DFT results

Crystal, Symmetry, Case, Method, Mean density of states in a window of roughly ±0.2 eV centred on E_F [states/eV per atom]
monoclinic AuCoSb4, "P2/m, monoclinic", -, PBE, 0.420
rutile-type RhO2, -, -, PBE+rVV10L, 0.614
rock-salt TaC, Fm-3m, "(110) surface, 7.9 Å film", PBEsol, 0.437
(110) β-ZrSi surface, -, 14.0 Å thick film, WC, 0.625